formula; space group; system; functional; result
ZrU₂; P6/mmm; -; r²SCAN; mean atomic volume 20.5 Å³/atom
SnCaCl₄; C2/m; biaxial ε_∥ = +3.6%, (100) plane; HSE06+BSE; BSE refractive index at 589 nm 2.204